DFT results

- PtTi3 (Pm-3n), Ta on the Ti site, 1 in 24: DFT (PBEsol) substitutional energy 0.18 eV
- Pd4WMo (Pmmn): PET-OMat-S (machine-learned potential) ΔEf -0.10 eV/atom
- ScSb3Se4Te2 (Cm): rev-vdW-DF2 ΔEf -0.58 eV/atom
- Ti3NbGe5Si3 (P2), Zn substituting for Ge (next to 4 Ge, 1 Nb, 5 Si and 4 Ti), 1 in 15: PET-OMAD-S (machine-learned potential) substitutional energy 0.65 eV
- BeLa3LuS7 (P63), Sb substituting for S (site 1 of 3), 1 in 14: WC cell spin magnetic moment 0.999 Bohr magnetons, largest on-site spin moment 0.233 Bohr magnetons
- SiGeO4 (C2): DFT (r2SCAN) (remark: doubtful) hole effective mass (harmonic mean over directions) 4.264 m_0
- Sn4IrCo3Mg4 (I-42m): DFT (PBEsol) ΔEf -0.19 eV/atom
- antiperovskite SnY3C: DFT (LDA) density of states within about 0.4 eV of the Fermi energy 0.426 states/eV per atom
- In2Sc2Y3N7 (Imm2), Sn on the In site (site 2 of 2), 1 in 4: DFT (PBEsol) substitutional energy 0.18 eV
- Ir2AuZn3 (P4/mmm): DFT (PBEsol) K0 198 GPa
- Ni2TiHf (P2_1/m): DFT (r2SCAN) lattice parameter a 5.151 Å, b-axis lattice constant 4.002 Å, c-axis length 6.184 Å, density ρ 9.674 g/cm3, mean nearest-neighbour (NN) spacing 2.532 Å, β (conventional cell) 112.2 degrees
- Hf3ZrC4 (Pm-3m), neutral Hf vacancy, 32-atom cell: hybrid DFT (HSE06) (remark: doubtful: the cell's symmetry or starting geometry may have kept it from a lower structure) density of states within about 0.4 eV of the Fermi energy 0.198 states/eV per atom
- NbTaY6O14 (C2/m), neutral vacancy on the O sublattice (site 4 of 5), 44-atom cell: hybrid DFT (HSE06) computed largest eigenvalue gap in the neighborhood of the Fermi level 2.418 eV, largest on-site spin moment 0.525 Bohr magnetons
- AlRu3Ta2 (P4/mmm): MACE-MPA-0 (machine-learned potential) average volume per atom 15.1 A^3/atom
- Ga2Ca2O5 (Ima2), H on the O site (6-fold site), 1 in 20: hybrid DFT (HSE06) computed largest eigenvalue gap in the neighborhood of the Fermi level 4.248 eV, computed energy of the lowest unoccupied state relative to the highest occupied state 0.000 eV
- Al2Fe3Si3 (P-1), Mo on the Al site (13-fold site), 1 in 8: DFT (PBEsol) (remark: doubtful) substitutional energy 1.92 eV
- SnLiBr3 (R3c), (11-20) face, 14.4 Å film: DFT (PBEsol) mean nearest-neighbour (NN) spacing 2.654 Å, geometric slab thickness excluding atomic radii 13.47 Å, shortest interatomic distance 2.525 Å
- In2TlCsI4 (P2/m), Ba on the Cs site, 1 in 4: PET-MAD-S 1.6 (machine-learned potential) substitutional energy -1.15 eV
- LuNa3Cl6 (R-3), neutral Cl self-interstitial, 30-atom cell, from the pure elements: vdW-DF-C09 (remark: doubtful: it includes the strain energy of another functional's geometry) formation energy 0.13 eV
- AlPd5Ta (P4/mmm): MS1 density of states within about 0.4 eV of the Fermi energy 0.424 states/eV per atom
- CdAtCl (C2): HISS+SOC me* 0.29 m_0
- SnSr3BaS5 (Cm): DFT (PBEsol) average volume per atom 27.3 A^3/atom
- PdCo, thin film exposing the (10-10) face, about 9 Å thick ({211} on the underlying cubic axes), with Ir for the outermost Pd: DFT (r2SCAN) density of states within about 0.2 eV of the Fermi energy 1.032 states/eV per atom, spin polarization P close to the Fermi level -58.71 %, largest on-site spin moment 2.093 Bohr magnetons
- CrHf2B6 (P6/mmm), (10-10) face, 18.4 Å film: hybrid DFT (HSE06) (remark: doubtful) WF 4.37 eV